Computed values

[r2SCAN+rVV10] clean W(110), reaction Hf(MeCp)2Me(OMe) → Hf(MeCp)2(OMe)* + Me* (Hf(MeCp)2Me(OMe) = methoxo(methyl)bis(methylcyclopentadienyl)hafnium) at a full inhibitor layer of ethanol (bound by EtOH → C2H5O* + ½ H2; 6.7 per nm²), less one molecule per cell,, 1.48 nm² supercell (remark: not checked against measurements; an unconfirmed saddle; the reference layer relaxed to a lower form): TS energy relative to separated reactants = 1.53 eV, activation barrier relative to the adsorbed state = 2.25 eV, TS energy on the inhibited surface relative to that on the uninhibited surface, each at its best site = 4.62 eV
[r2SCAN+rVV10] non-crystalline SiO₂ with 4.1 surface OH groups per square nanometer, reaction O-H* + HfCp(NMe2)3 → O-Hf(C5H5)(NMe2)2* + HNMe2 (HfCp(NMe2)3 = (cyclopentadienyl)tris(dimethylamido)hafnium) at a full inhibitor layer of acetic acid (bound by AcOH + OH* → C2H3O2* + H2O; 3.4 per nm²), 1.45 nm² supercell (remark: not checked against measurements; an unconfirmed saddle; one patch of a glass that a learned potential made; the slab has a lower form): TS energy relative to separated reactants = -0.26 eV, activation barrier relative to the adsorbed state = 0.53 eV, TS energy on the inhibited surface relative to that on the uninhibited surface, each at its best site = 1.34 eV
[rev-vdW-DF2//r2SCAN+rVV10] bare Cu(111), reaction Hf(NMe2)4 → C8H23HfN4* + H* (by C-H scission; Hf(NMe2)4 = tetrakis(dimethylamido)hafnium) at a full inhibitor layer of butylphosphonic acid (bound by BuPO3H2 → PC4H10O3* + ½ H2; 5.4 per nm²), less one molecule per cell,, 1.48 nm² cell (remark: not checked against measurements; a surface atom is drawn up, over an unknown barrier; from a constrained structure, not a true saddle; the inhibitors move aside, over an unknown barrier; the reference layer relaxed to a lower form): TS energy relative to separated reactants = 2.72 eV, activation barrier relative to the adsorbed state = 3.18 eV
[r2SCAN+rVV10] LaAlO₃ with an amorphous structure, reaction La-O + H2O → La-OH + H-O of one molecule with one La-O bond, minimum encountered when sampling such bonds (remark: barely checked against measurements; a learned potential made the glass; probably about 0.2 eV too low, to judge by coupled cluster on molecules; the search is unsure in glasses with a metal; the molecule may have easier ways to react; the attacked bond doesn't fully break): transition-state energy relative to the gas-phase molecule and pristine glass = -0.88 eV
[RPBE//r2SCAN+rVV10] TiN(111), with a full layer of O in the places of the next N, and H on one O in three, reaction O-H* + WF6 → O-WF5* + HF, 0.93 nm² cell (remark: r2SCAN+rVV10 missed its lab check on barriers): TS energy relative to separated reactants = 1.12 eV
[r2SCAN+rVV10] amorphous MgSiO3, reaction Si-O + NH3 → Si-NH2 + H-O of one molecule with one Si-O bond, lowest found in a search over such bonds (remark: barely checked against measurements; a learned potential made the glass; probably about 0.2 eV too low, to judge by coupled cluster on molecules; the search is unsure in glasses with a metal; the attacked bond doesn't fully break; a higher saddle may lie on the way): transition-state energy relative to the gas-phase molecule and pristine glass = 0.26 eV
[HSE06-D3(BJ)//r2SCAN+rVV10] non-crystalline HfO₂ with 6.7 surface OH groups per square nanometer, reaction O-H* + HfCl4 → O-HfCl3* + HCl at a full inhibitor layer of HCOOH (bound by HCOOH + OH* → CHO2* + H2O; 6.7 per nm²), less one molecule per cell,, 1.19 nm² supercell (remark: not checked against measurements; from a constrained structure, not a true saddle; one patch of a glass that a learned potential made): TS energy relative to separated reactants = 1.06 eV, activation barrier relative to the adsorbed state = 2.44 eV, TS energy on the inhibited surface relative to that on the uninhibited surface, each at its best site = 2.82 eV
[rev-vdW-DF2//r2SCAN+rVV10] clean Mo(110), reaction [C5H7O2]* + Mo(PhEt)2 → [C5H7O2]Mo(PhEt)* + PhEt (Mo(PhEt)2 = bis(ethylbenzene)molybdenum) at a full inhibitor layer of acetylacetone (enol) (bound by Hacac → C5H7O2* + ½ H2; 3.3 per nm²), less one molecule per cell,, 1.54 nm² supercell (remark: not checked against measurements; from a constrained structure, not a true saddle): TS energy relative to separated reactants = 1.32 eV, activation barrier relative to the adsorbed state = 2.12 eV